Computed values

| formula | space group | method | result |
|---|---|---|---|
| C14H6S4 | C2/c | r2SCAN+rVV10 | electron occupation of the 2p subshell per carbon atom 3.0; electron occupation of the 1s subshell per hydrogen atom 0.7; centre of gravity of the occupied H 1s states with respect to the top of the valence band -7.21 eV; electron occupation of the 3p subshell per sulfur atom 3.9; centre of gravity of the occupied S 3p states with respect to the top of the valence band -4.42 eV |
| C15H11F2NO | P-1 | r2SCAN+rVV10 | effective mass of electrons 6.60 m0 |
| ZrAsTe | Immm | r²SCAN | reflectance at 450 nm 41 %; reflectance at 550 nm 39 %; reflectance at 633 nm 42 %; reflectance at 650 nm 43 % |
| HgGeSe | Pmn2_1 | r2SCAN+rVV10 | electron occupation of the 5d subshell per mercury atom 10; centre of gravity of the occupied Hg 5d states with respect to the top of the valence band -6.18 eV; electron occupation of the 4s subshell per germanium atom 1.8; centre of gravity of the occupied Ge 4s states with respect to the top of the valence band -7.11 eV; electron occupation of the 4p subshell per germanium atom 2.2; electron occupation of the 4p subshell per selenium atom 4.3 |
| CsAlF4 | I4/mcm | r2SCAN+SOC | hole-band spin splitting 0.00 meV; valence-band linear Rashba/Dresselhaus spin-splitting coefficient 0.00 eV Å; conduction band spin-splitting energy 0.00 meV; coefficient α of the linear-in-k spin splitting in the conduction band 0.00 eV Å |
| Sr2Pd6BAs | R-3m | r²SCAN | electron occupation of the 4d subshell per palladium atom 9.4; centre of gravity of the occupied Pd 4d states with respect to the Fermi energy -3.02 eV; electron occupation of the 2p subshell per boron atom 2.5; centre of gravity of the occupied B 2p states with respect to the Fermi energy -4.22 eV; electron occupation of the 4s subshell per arsenic atom 1.6; centre of gravity of the occupied As 4s states with respect to the Fermi energy -11.87 eV |
| Ra3PbS4 | Pmmm | r2SCAN shifted to the HSE06 gap+SOC | index of refraction along a at a wavelength of 589 nm 2.67; nb(589 nm) 3.03; refractive index along the c axis at 589 nm 2.59 |
| Sc6P2S3 | C2/m | r²SCAN | bare intraband plasma frequency ħω_p 3.17 eV; minimum Drude plasma frequency over polarization directions 2.90 eV; energy of the lowest plasmon mode 18.43 eV; −Re(ε)/Im(ε) at a wavelength of 633 nm 0.55; solar energy absorption of an opaque layer 48 %; luminous transmittance of a 10 nm thick film 56 % |
| ordered Cs0.5Li0.5ZnCl3 | C2/c | r2SCAN+rVV10 | ΔE_hull 64 meV atom⁻¹; E_coh per atom 3.09 eV atom⁻¹; ρ_calc 3.04 g cm⁻³ |
| Co2SnTa4Se12 | C2/m | r2SCAN+rVV10 | Bader volume averaged over Co sites 11.1 Å3; Bader volume averaged over Sn sites 25.9 Å3; Bader volume averaged over Ta sites 13.1 Å3; Bader volume averaged over Se sites 27.0 Å3 |
| Sc3Ni6Ga2 | Im-3m | r²SCAN | wavelength of the dip in reflectivity 490 nm; reflectance at the local minimum of the reflection spectrum 57 % |
| C11H7Cl2NS | P2_1 | r2SCAN+rVV10 | me*[010] 3.4 m0; effective mass of electrons at an angle of 5° to [10−1] 3.8 m0; effective mass of electrons at an angle of 15° to [101] 8.8 m0 |
| C6H12CoN8O8 | P-1 | r2SCAN+rVV10 shifted to the HSE06 gap | index of refraction at 589 nm along a principal axis tilted 27° from a 1.45; principal refractive index at 589 nm (13° from b) 1.70; refractive index at 589 nm at 43° to the c axis 1.94 |
| Zn4P6N12Te | I-43m | r²SCAN | stiffness matrix element C11 254 GPa; stiffness matrix element C12 124 GPa; stiffness matrix element C44 101 GPa |
| Ba3Lu2IrO9 | P-3m1 | r²SCAN | electron DOS effective mass 5.6 m0; effective DOS Nc (T = 300 K) 3.3e+20 cm^-3; energy separation to the next conduction band of the same spin 0.07 eV; effective hole mass 3.1 m0; m*_DOS,h 7.1 m0; 300 K effective density of valence-band states NV 4.8e+20 cm^-3 |
| rubidium vanadyl phosphate | P2_12_12_1 | r2SCAN+U shifted to the HSE06 gap | direct-transition absorption onset at α = 1 × 10⁴ cm⁻¹ 4.45 eV; theoretical absorption onset energy minus bandgap 0.07 eV; direct-transition absorption onset at α = 10 × 10⁴ cm⁻¹ 6.38 eV; α at 589 nm (direct transitions only) 0.00 per μm; ideal solar conversion efficiency of a 0.5 micron thick PV cell without phonon-assisted absorption 0.0 % |